Simulation summary

gas-phase reaction CH2CHNCH2 → CH2NH + C2H2 / r2SCAN+rVV10//PBE0-D3(BJ) (remark: not checked against measurements) / enthalpy of reaction at 298 K: 178.4 kJ mol⁻¹
the gas-phase reaction Sc(Me-amd)3 → Sc(Me-amd)2 + Me-amd, Me-amd: N,N'-dimethylacetamidinate / r2SCAN+rVV10//PBE0-D3(BJ) (remark: not checked against measurements) / enthalpy of reaction at 298 K: 430.7 kJ mol⁻¹
gas-phase reaction Ga(nPr)3 → GaH(nPr)2 + propene / PBE0-D3(BJ) (remark: not checked against measurements) / enthalpy of reaction at 298 K: 114.1 kJ mol⁻¹ / entropy of reaction at 298 K and 1 bar: 190 J/(mol K)
the gas-phase insertion HfCl4 + SiF2 → Hf(SiClF2)Cl3 / PW6B95-D3(BJ)//ωB97X-D3(BJ) (remark: the same calculation in ωB97M-V missed its lab check on transition metals' reaction enthalpies; the bond is only partly broken in the product) / ΔH_rxn at 298 K: -27.5 kJ mol⁻¹